| compound | case | method | remark | result |
|---|---|---|---|---|
| gaseous ScBr | name: scandium monobromide | binary-encounter-Bethe (BEB) theory on G0W0 levels//ωB97X-D3(BJ) | not checked against measurements; a ground state's spin is unsure | 8 eV total electron ionisation (EI) cross-section 0.452 Å²; 10 eV total electron ionisation (EI) cross-section 1.13 Å²; 12 eV total electron ionisation (EI) cross-section 2.46 Å²; 15 eV total electron ionisation (EI) cross-section 4.42 Å²; 20 eV total electron ionisation (EI) cross-section 6.63 Å²; 30 eV total electron ionisation (EI) cross-section 8.83 Å² |
| gaseous TaCl2(OEt) | name: dichloro(ethoxo)tantalum | binary-encounter-Bethe (BEB) theory on G0W0 levels//ωB97X-D3(BJ) | not checked against measurements; spin-contaminated | 8 eV total electron ionisation (EI) cross-section 0.502 Å²; 10 eV total electron ionisation (EI) cross-section 1.22 Å²; 12 eV total electron ionisation (EI) cross-section 1.81 Å²; 15 eV total electron ionisation (EI) cross-section 4.11 Å²; 20 eV total electron ionisation (EI) cross-section 8.52 Å²; 30 eV total electron ionisation (EI) cross-section 14.4 Å² |
| gaseous Zr(NMe2)3(O2CH) | name: tris(dimethylamido)(formato)zirconium | binary-encounter-Bethe (BEB) theory on Hartree-Fock orbitals with an ωB97M-V threshold | not checked against measurements | 8 eV total electron ionisation (EI) cross-section 0.0488 Å²; 10 eV total electron ionisation (EI) cross-section 0.643 Å²; 12 eV total electron ionisation (EI) cross-section 1.60 Å²; 15 eV total electron ionisation (EI) cross-section 3.95 Å²; 20 eV total electron ionisation (EI) cross-section 10.1 Å²; 30 eV total electron ionisation (EI) cross-section 20.0 Å² |
| gaseous Cu(vtms) | name: (vinyltrimethylsilane)copper | binary-encounter-Bethe (BEB) theory on G0W0 levels//ωB97X-D3(BJ) | not checked against measurements | 8 eV total electron ionisation (EI) cross-section 0.790 Å²; 10 eV total electron ionisation (EI) cross-section 1.57 Å²; 12 eV total electron ionisation (EI) cross-section 2.61 Å²; 15 eV total electron ionisation (EI) cross-section 4.97 Å²; 20 eV total electron ionisation (EI) cross-section 9.99 Å²; 30 eV total electron ionisation (EI) cross-section 16.9 Å² |
| gaseous AlMe2(NH3) | name: amminedimethylaluminium | binary-encounter-Bethe (BEB) theory on G0W0 levels//ωB97X-D3(BJ) | not checked against measurements | 8 eV total electron ionisation (EI) cross-section 0.669 Å²; 10 eV total electron ionisation (EI) cross-section 1.37 Å²; 12 eV total electron ionisation (EI) cross-section 2.27 Å²; 15 eV total electron ionisation (EI) cross-section 4.11 Å²; 20 eV total electron ionisation (EI) cross-section 7.23 Å²; 30 eV total electron ionisation (EI) cross-section 11.3 Å² |
| gaseous MnCp(CO)(SMe2) | name: carbonyl(cyclopentadienyl)(dimethyl sulfide)manganese | binary-encounter-Bethe (BEB) theory on Hartree-Fock orbitals with an ωB97M-V threshold | not checked against measurements | 8 eV total electron ionisation (EI) cross-section 0.344 Å²; 10 eV total electron ionisation (EI) cross-section 1.02 Å²; 12 eV total electron ionisation (EI) cross-section 2.11 Å²; 15 eV total electron ionisation (EI) cross-section 4.01 Å²; 20 eV total electron ionisation (EI) cross-section 8.74 Å²; 30 eV total electron ionisation (EI) cross-section 16.4 Å² |
| gaseous Nb(OH)4 | name: tetrahydroxoniobium | binary-encounter-Bethe (BEB) theory on G0W0 levels//ωB97X-D3(BJ) | not checked against measurements | 8 eV total electron ionisation (EI) cross-section 0.125 Å²; 10 eV total electron ionisation (EI) cross-section 0.344 Å²; 12 eV total electron ionisation (EI) cross-section 0.633 Å²; 15 eV total electron ionisation (EI) cross-section 2.10 Å²; 20 eV total electron ionisation (EI) cross-section 4.84 Å²; 30 eV total electron ionisation (EI) cross-section 8.70 Å² |
| gaseous Mg(OH) | name: hydroxomagnesium | binary-encounter-Bethe (BEB) theory on G0W0 levels//ωB97X-D3(BJ) | not checked against measurements | 8 eV total electron ionisation (EI) cross-section 0.104 Å²; 10 eV total electron ionisation (EI) cross-section 0.632 Å²; 12 eV total electron ionisation (EI) cross-section 1.31 Å²; 15 eV total electron ionisation (EI) cross-section 2.25 Å²; 20 eV total electron ionisation (EI) cross-section 3.46 Å²; 30 eV total electron ionisation (EI) cross-section 4.73 Å² |
| gaseous Co(CO)2(NO)(thf) | name: dicarbonyl(nitrosyl)(tetrahydrofuran)cobalt | binary-encounter-Bethe (BEB) theory on Hartree-Fock orbitals with an ωB97M-V threshold | not checked against measurements; its ionization threshold is unsure; Hartree-Fock's electronic state differs from DFT's, so it's rougher; spin-contaminated | 8 eV total electron ionisation (EI) cross-section 0.156 Å²; 10 eV total electron ionisation (EI) cross-section 0.536 Å²; 12 eV total electron ionisation (EI) cross-section 1.03 Å²; 15 eV total electron ionisation (EI) cross-section 2.08 Å²; 20 eV total electron ionisation (EI) cross-section 5.17 Å²; 30 eV total electron ionisation (EI) cross-section 11.6 Å² |
| gaseous W(C6H6)(CO)2 | name: (benzene)dicarbonyltungsten | binary-encounter-Bethe (BEB) theory on Hartree-Fock orbitals with an ωB97M-V threshold | not checked against measurements | 8 eV total electron ionisation (EI) cross-section 0.680 Å² |
| gaseous Ru(CO)2(NH3) | name: amminedicarbonylruthenium | binary-encounter-Bethe (BEB) theory on G0W0 levels//ωB97X-D3(BJ) | not checked against measurements | 8 eV total electron ionisation (EI) cross-section 0.482 Å²; 10 eV total electron ionisation (EI) cross-section 1.73 Å²; 12 eV total electron ionisation (EI) cross-section 2.96 Å²; 15 eV total electron ionisation (EI) cross-section 4.67 Å²; 20 eV total electron ionisation (EI) cross-section 8.03 Å²; 30 eV total electron ionisation (EI) cross-section 12.8 Å² |
| gaseous Cr(CO)5(SMe2) | name: pentacarbonyl(dimethyl sulfide)chromium | binary-encounter-Bethe (BEB) theory on Hartree-Fock orbitals with an ωB97M-V threshold | not checked against measurements; its ionization threshold is unsure | 8 eV total electron ionisation (EI) cross-section 0.172 Å²; 10 eV total electron ionisation (EI) cross-section 0.811 Å²; 12 eV total electron ionisation (EI) cross-section 1.58 Å²; 15 eV total electron ionisation (EI) cross-section 2.88 Å²; 20 eV total electron ionisation (EI) cross-section 6.67 Å²; 30 eV total electron ionisation (EI) cross-section 14.6 Å² |
| gaseous Si(OMe)2(OtBu) | name: (tert-butoxo)dimethoxosilicon | binary-encounter-Bethe (BEB) theory on G0W0 levels//ωB97X-D3(BJ) | not checked against measurements | 8 eV total electron ionisation (EI) cross-section 0.0290 Å²; 10 eV total electron ionisation (EI) cross-section 0.261 Å²; 12 eV total electron ionisation (EI) cross-section 0.787 Å²; 15 eV total electron ionisation (EI) cross-section 2.97 Å²; 20 eV total electron ionisation (EI) cross-section 8.47 Å²; 30 eV total electron ionisation (EI) cross-section 16.8 Å² |
| gaseous LaH(NMe2)2 | name: bis(dimethylamido)hydridolanthanum | binary-encounter-Bethe (BEB) theory on G0W0 levels//ωB97X-D3(BJ) | not checked against measurements | 8 eV total electron ionisation (EI) cross-section 0.0543 Å²; 10 eV total electron ionisation (EI) cross-section 1.46 Å²; 12 eV total electron ionisation (EI) cross-section 3.25 Å²; 15 eV total electron ionisation (EI) cross-section 6.03 Å²; 20 eV total electron ionisation (EI) cross-section 11.4 Å²; 30 eV total electron ionisation (EI) cross-section 18.6 Å² |
| gaseous SiMe2(NMe2) | name: (dimethylamido)dimethylsilicon | binary-encounter-Bethe (BEB) theory on G0W0 levels//ωB97X-D3(BJ) | not checked against measurements | 8 eV total electron ionisation (EI) cross-section 0.238 Å²; 10 eV total electron ionisation (EI) cross-section 0.738 Å²; 12 eV total electron ionisation (EI) cross-section 1.47 Å²; 15 eV total electron ionisation (EI) cross-section 3.27 Å²; 20 eV total electron ionisation (EI) cross-section 7.61 Å²; 30 eV total electron ionisation (EI) cross-section 13.7 Å² |
| gaseous Mo(cod)(CO)2 | name: dicarbonyl(1,5-cyclooctadiene)molybdenum | binary-encounter-Bethe (BEB) theory on G0W0 levels//ωB97X-D3(BJ) | not checked against measurements | 8 eV total electron ionisation (EI) cross-section 0.544 Å²; 10 eV total electron ionisation (EI) cross-section 1.98 Å²; 12 eV total electron ionisation (EI) cross-section 3.78 Å²; 15 eV total electron ionisation (EI) cross-section 7.45 Å²; 20 eV total electron ionisation (EI) cross-section 14.9 Å²; 30 eV total electron ionisation (EI) cross-section 25.3 Å² |